According to r²SCAN+rVV10, Ca3MoO6 in No. 14 has a strongest Raman line above 50 cm⁻¹ of 786 cm⁻¹, a scattering efficiency of the strongest Raman line above 50 cm⁻¹ of 489.4 10⁻⁹ per cm and steradian, a scattering efficiency of all the Raman lines above 50 cm⁻¹, longitudinal ones aside of 1068.7 10⁻⁹ per cm and steradian, a share of the strongest Raman line in the spectrum's area of 46 % and a highest vibration at Γ, without the longitudinal shift of 786 cm⁻¹. At the DFT-r2SCAN level, barium yttrium oxide in No. 62 (remark: with a line 92% as strong at 288 cm⁻¹) shows a strongest Raman line above 50 cm⁻¹ of 398 cm⁻¹. At the DFT-r2SCAN level, zirconium orthogermanate in No. 88 (remark: with a line 78% as strong at 484 cm⁻¹) shows a strongest Raman line above 50 cm⁻¹ of 374 cm⁻¹. According to DFT-r2SCAN, Sr2MgTeO6 in No. 12 has a strongest Raman line above 50 cm⁻¹ of 781 cm⁻¹, a scattering efficiency of the strongest Raman line above 50 cm⁻¹ of 202.4 10⁻⁹ per cm and steradian, a scattering efficiency of all the Raman lines above 50 cm⁻¹, longitudinal ones aside of 322.9 10⁻⁹ per cm and steradian, a share of the strongest Raman line in the spectrum's area of 63 % and a highest vibration at Γ, without the longitudinal shift of 781 cm⁻¹. At the DFT-r2SCAN level, cerium(IV) germanate in No. 141 shows a strongest Raman line above 50 cm⁻¹ of 761 cm⁻¹, a scattering efficiency of the strongest Raman line above 50 cm⁻¹ of 699.3 10⁻⁹ per cm and steradian, a scattering efficiency of all the Raman lines above 50 cm⁻¹, longitudinal ones aside of 2208.7 10⁻⁹ per cm and steradian, a share of the strongest Raman line in the spectrum's area of 32 % and a highest vibration at Γ, without the longitudinal shift of 827 cm⁻¹. According to DFT-r2SCAN, ScTaRu2 in No. 225 has a strongest Raman line above 50 cm⁻¹ of 222 cm⁻¹ and a highest vibration at Γ, without the longitudinal shift of 276 cm⁻¹.